{"formula": "orthorhombic ordered PbS0.5Se0.5", "sg": "Amm2, #38", "xc": "LDA", "hole mass (harmonic mean over directions) [m_e]": 0.211}
{"formula": "monoclinic In2YN3", "sg": "C2/c, #15", "xc": "mBJ", "remark": "doubtful", "hole mass (harmonic mean over directions) [m_e]": 0.640}
{"formula": "cubic strontium zirconium trioxide", "sg": "Pm-3m, #221", "case": "constrained to the SrTiO3 lattice", "xc": "PBE", "remark": "doubtful", "hole mass (harmonic mean over directions) [m_e]": 0.574}
{"formula": "ReVS4", "case": "sheet", "xc": "r2SCAN", "hole mass (harmonic mean over directions) [m_e]": 2.758}
{"formula": "Ca2HfSnO6", "sg": "Amm2", "xc": "PBEsol", "remark": "doubtful", "hole mass (harmonic mean over directions) [m_e]": 1.605}
{"formula": "cubic Ga4ZnMgO8", "sg": "F-43m, #216", "case": "-2.4% (110) biaxial strain", "xc": "PBE", "remark": "doubtful", "hole mass (harmonic mean over directions) [m_e]": 2.165}
{"formula": "rhombohedral Ga2InScO6", "sg": "R3, #146", "case": "shear strain of +4.5% between the [1-100] and [11-20] directions", "xc": "PBEsol", "remark": "doubtful", "hole mass (harmonic mean over directions) [m_e]": 1.686}
{"formula": "trigonal ScAl2N3", "sg": "P3m1, #156", "case": "under uniaxial strain of +3% in the [1-100] direction", "xc": "AM05", "hole mass (harmonic mean over directions) [m_e]": 2.547}
{"formula": "monoclinic GaCsTe2", "sg": "C2/c, #15", "xc": "PBE+D3(BJ)", "hole mass (harmonic mean over directions) [m_e]": 0.722}
{"formula": "trigonal Al3Ga5Se6S2", "sg": "P3m1, #156", "case": "+1% (0001) biaxial strain", "xc": "PBE+D3(BJ)", "hole mass (harmonic mean over directions) [m_e]": 0.332, "energy relative to the unstrained cell [meV/atom]": 1.478, "mean in-plane stress, positive in tension [GPa]": 1.120}
{"formula": "monoclinic ordered W0.5Mo0.5S2", "sg": "Pm, #6", "case": "+1.5% (001) biaxial strain", "xc": "GFN1-xTB (tight binding)", "hole mass (harmonic mean over directions) [m_e]": 0.732, "energy relative to the unstrained cell [meV/atom]": 5.036, "mean in-plane stress, positive in tension [GPa]": 3.049}
{"formula": "rhombohedral TiPbY2O6", "sg": "R32, #155", "xc": "r2SCAN", "hole mass (harmonic mean over directions) [m_e]": 4.275}
{"formula": "orthorhombic ordered Sn2.25Si0.75O4", "sg": "C222, #21", "case": "+1.5% (001) biaxial strain", "xc": "PBEsol", "remark": "doubtful", "hole mass (harmonic mean over directions) [m_e]": 1.839}
{"formula": "monoclinic TiBaO2S", "sg": "Pm, #6", "case": "uniaxial [010] strain of -2.4%, laterally clamped", "xc": "PBEsol", "hole mass (harmonic mean over directions) [m_e]": 0.659}
{"formula": "trigonal ordered Cd0.5Zn0.5S", "sg": "P3m1, #156", "case": "+1.2% (10-10) biaxial strain", "xc": "PBE", "hole mass (harmonic mean over directions) [m_e]": 0.487, "energy relative to the unstrained cell [meV/atom]": 1.804, "mean in-plane stress, positive in tension [GPa]": 1.182}
{"formula": "orthorhombic zirconium orthogermanate", "sg": "Cmmm, #65", "xc": "PBE", "hole mass (harmonic mean over directions) [m_e]": 1.779, "shear modulus (Hill average) [GPa]": 102.3, "Young's modulus (Hill average) [GPa]": 261.8, "Poisson's ratio (Hill average)": 0.280, "longitudinal speed of sound in a polycrystal [km/s]": 7.802}
{"formula": "arsenic", "case": "sheet, uniaxial strain of +1% in the sheet plane, transverse to the shortest primitive vector", "xc": "PBEsol", "remark": "doubtful: the gap is so narrow that the bands may be inverted", "hole mass (harmonic mean over directions) [m_e]": 0.045}
{"formula": "tetragonal InSc2YN4", "sg": "I4/mmm, #139", "xc": "PBEsol", "remark": "doubtful", "hole mass (harmonic mean over directions) [m_e]": 0.431}
{"formula": "Al4AsSb3", "sg": "P-4m2", "xc": "r2SCAN", "hole mass (harmonic mean over directions) [m_e]": 0.203}
{"formula": "Mg2ZnO3", "sg": "P-3m1", "case": "+2% biaxial strain in the (0001) plane", "xc": "r2SCAN", "remark": "doubtful", "hole mass (harmonic mean over directions) [m_e]": 2.968}
{"formula": "tetragonal TaBiYKO6", "sg": "P4mm, #99", "case": "constrained to the KLaBiTaO6 lattice", "xc": "PBE", "hole mass (harmonic mean over directions) [m_e]": 1.317}
{"formula": "monoclinic VNa2F6", "sg": "C2/m, #12", "xc": "r2SCAN", "hole mass (harmonic mean over directions) [m_e]": 7.408, "largest spin moment on one atom [μB]": 0.957}
{"formula": "Li2VNbO6", "sg": "P4/m", "xc": "PBEsol", "hole mass (harmonic mean over directions) [m_e]": 1.780}
{"formula": "trigonal ZnBeTe2", "sg": "P3m1, #156", "xc": "GLLB-SC", "hole mass (harmonic mean over directions) [m_e]": 0.334}
{"formula": "lithium niobite (LiNbO2)", "xc": "GLLB-SC", "hole mass (harmonic mean over directions) [m_e]": 0.708}
{"formula": "2H-gallium monophosphide", "xc": "LAK", "hole mass (harmonic mean over directions) [m_e]": 0.300, "shear modulus (Hill average) [GPa]": 68.55, "Young's modulus (Hill average) [GPa]": 166.4, "elastic constant C11 [GPa]": 193.3, "elastic constant C12 [GPa]": 55.40, "experimental value": "GaP (F-43m): hole mass 0.67 m_e (300 K), shear modulus 56 GPa (polycrystal, 298 K), Young's modulus 140 GPa"}
{"formula": "Ge3Si3N8", "sg": "P-6", "case": "+2% biaxial strain in the (0001) plane", "xc": "PBEsol", "remark": "doubtful", "hole mass (harmonic mean over directions) [m_e]": 2.226, "energy relative to the unstrained cell [meV/atom]": 12.80}
{"formula": "tetragonal PbZrSr2O6", "sg": "P4/mmm, #123", "xc": "LDA", "remark": "doubtful", "hole mass (harmonic mean over directions) [m_e]": 0.838}
{"formula": "ScGaN2", "sg": "Cm", "xc": "LDA", "hole mass (harmonic mean over directions) [m_e]": 0.519}
{"formula": "cubic lithium rhenate(VII)", "sg": "Fd-3m, #227", "xc": "PBE", "hole mass (harmonic mean over directions) [m_e]": 2.904, "shear modulus (Hill average) [GPa]": 10.48, "Young's modulus (Hill average) [GPa]": 28.52, "Poisson's ratio (Hill average)": 0.361, "longitudinal speed of sound in a polycrystal [km/s]": 3.107}
{"formula": "hexagonal ZnPbS2", "sg": "P6_3mc, #186", "xc": "r2SCAN+rVV10", "hole mass (harmonic mean over directions) [m_e]": 0.617}
{"formula": "trigonal WSSe", "sg": "P-3m1, #164", "case": "uniaxial [11-20] strain of +2%, laterally clamped", "xc": "PBE+D3(BJ)", "hole mass (harmonic mean over directions) [m_e]": 0.710, "energy relative to the unstrained cell [meV/atom]": 4.833, "uniaxial stress, positive in tension [GPa]": 4.162}